Within r²SCAN, Zn substituting for Ga or In at the TiN(001)/In0.5Ga0.5As(001) interface (at a coverage of 1.44 × 10¹⁴ atoms cm⁻²) (remark: an idealized interface; this method failed its lab check on Si and Ge) is found to have an energy relative to the main interface site (in place of In, in the second atomic layer of In0.5Ga0.5As) of 0.13 eV.